| Crystal | Space group | Theory | Bulk modulus [GPa] |
|---|---|---|---|
| Cs2SnPbCl6 | P4/mmm, no. 123 | MACE-MPA-0 (machine-learned potential) | 22 |